- an O vacancy in amorphous InGaZnO4 (cooled at 3 K/ps), mean over O sites bonded to 2 In + 1 Ga + 1 Zn: r2SCAN meta-GGA (remark: a learned potential made the glass; not checked against measurements) ΔE$_{site}$ relative to the average oxygen site (charge +2) -0.16 eV